Calculated properties

* H at a subsurface interstitial site of Sc-terminated ScSi(010), axes c < a < b, the most weakly bound atom of an adsorbed layer of 10.3 H atoms/nm² (6 per cell), with the others left on the surface, most stable site 2.15 to 4.3 Å deep: RPBE on rescaled rev-vdW-DF2 geometries (remark: the same calculation in rev-vdW-DF2 missed its lab check on pure metals) energy referenced to hydrogen adsorbed on the surface -0.08 eV
* TiSi2(131) (C54 structure) with mixed Si/Ti termination and subsurface interstitial H, axes a < b < c, the most weakly bound atom of an adsorbed layer of 9.5 H atoms/nm² (7 per cell), with the others left on the surface, most stable site up to 2.15 Å deep: r²SCAN+rVV10 on rescaled rev-vdW-DF2 geometries (remark: the same calculation in rev-vdW-DF2 missed its lab check on pure metals) energy referenced to hydrogen adsorbed on the surface 0.74 eV